Simulation summary

At the DFT (LDA) level, the (11-20) surface of YNi4ZnSn2 (space group R-3m) (8.4 Å film) shows a WF of 4.31 eV.